DFT results

r²SCAN gives Sr2Cu3O4Br2 in I4/mmm (at 300 K) a single-grain lattice thermal conductivity κl (a axis, 100 nm grain) of 3.9 W/(m K), a κL ∥ b (within one 100 nm grain) of 3.9 W/(m K) and a lattice thermal conductivity κL of an individual 100 nm crystallite along the c axis of 0.88 W/(m K). r²SCAN predicts that Sr2YAlS5 in Cmc21 (at 600 K) has a single-grain lattice thermal conductivity κl (a axis, 100 nm grain) of 1.9 W/(m K), a κL ∥ b (within one 100 nm grain) of 0.60 W/(m K) and a lattice thermal conductivity κL of an individual 100 nm crystallite along the c axis of 0.74 W/(m K). r²SCAN gives Y₃BO₃S₃ in P1̄ (evaluated at temperature T = 600 K) a single-grain lattice thermal conductivity κl (a axis, 100 nm grain) of 1.7 W/(m K), a κL ∥ b (within one 100 nm grain) of 1.3 W/(m K) and a lattice thermal conductivity κL of an individual 100 nm crystallite along the c axis of 1.4 W/(m K). r2SCAN+rVV10 gives MgKAs in P4/nmm (evaluated at temperature T = 300 K) a single-grain lattice thermal conductivity κl (a axis, 100 nm grain) of 4.7 W/(m K), a κL ∥ b (within one 100 nm grain) of 4.7 W/(m K) and a lattice thermal conductivity κL of an individual 100 nm crystallite along the c axis of 1.6 W/(m K). r2SCAN+U gives Ba2MnNbO6 in C2/c (at 300 K) a single-grain lattice thermal conductivity κl (a axis, 100 nm grain) of 4.0 W/(m K), a κL ∥ b (within one 100 nm grain) of 3.3 W/(m K) and a lattice thermal conductivity κL of an individual 100 nm crystallite along the c axis of 3.7 W/(m K). r²SCAN predicts that palladium sulfate (PdSO₄) in C2/c (evaluated at temperature T = 600 K) has a single-grain lattice thermal conductivity κl (a axis, 100 nm grain) of 3.3 W/(m K), a κL ∥ b (within one 100 nm grain) of 1.4 W/(m K) and a lattice thermal conductivity κL of an individual 100 nm crystallite along the c axis of 3.1 W/(m K). r2SCAN+U gives VTaO₄ in C2/m (evaluated at temperature T = 600 K) a single-grain lattice thermal conductivity κl (a axis, 100 nm grain) of 3.7 W/(m K), a κL ∥ b (within one 100 nm grain) of 7.2 W/(m K) and a lattice thermal conductivity κL of an individual 100 nm crystallite along the c axis of 3.6 W/(m K). r2SCAN+rVV10 gives Ba₂HOAt in C2/m (evaluated at temperature T = 600 K) a single-grain lattice thermal conductivity κl (a axis, 100 nm grain) of 0.49 W/(m K), a κL ∥ b (within one 100 nm grain) of 1.0 W/(m K) and a lattice thermal conductivity κL of an individual 100 nm crystallite along the c axis of 0.45 W/(m K). r²SCAN predicts that FeNiSe₄ in P2₁/c (evaluated at temperature T = 300 K) has a single-grain lattice thermal conductivity κl (a axis, 100 nm grain) of 7.5 W/(m K), a κL ∥ b (within one 100 nm grain) of 8.0 W/(m K) and a lattice thermal conductivity κL of an individual 100 nm crystallite along the c axis of 7.9 W/(m K). r2SCAN+rVV10 gives Al₅AgTe₈ in P4̄2m (evaluated at temperature T = 600 K) a single-grain lattice thermal conductivity κl (a axis, 100 nm grain) of 1.3 W/(m K), a κL ∥ b (within one 100 nm grain) of 1.3 W/(m K) and a lattice thermal conductivity κL of an individual 100 nm crystallite along the c axis of 0.38 W/(m K). r2SCAN+U predicts that Fe12O13 in P1 (at 300 K) has a single-grain lattice thermal conductivity κl (a axis, 100 nm grain) of 3.5 W/(m K), a κL ∥ b (within one 100 nm grain) of 3.3 W/(m K) and a lattice thermal conductivity κL of an individual 100 nm crystallite along the c axis of 3.2 W/(m K). r²SCAN predicts that Pr₃Si₂S₈I in C2/c (evaluated at temperature T = 300 K) has a single-grain lattice thermal conductivity κl (a axis, 100 nm grain) of 0.77 W/(m K), a κL ∥ b (within one 100 nm grain) of 0.85 W/(m K) and a lattice thermal conductivity κL of an individual 100 nm crystallite along the c axis of 0.94 W/(m K).